Calculated properties

## a-InGaZnO4 at a low density of 5.53 g/cm³, In atom (bonded to 6 O; 3.96 Å from the defect) at an O vacancy (charge 0; the missing O was bonded to 2 In and 1 Ga; nearest metals Ga at 1.8 Å, In at 1.8 Å, In at 2.7 Å, Ga at 2.9 Å and Zn at 3.3 Å)
DFT (r2SCAN) results
remark: such values missed their lab check, which had only other elements; a learned potential made the glass
C_Q(¹¹⁵In): 150 MHz
quadrupole asymmetry parameter η: 0.67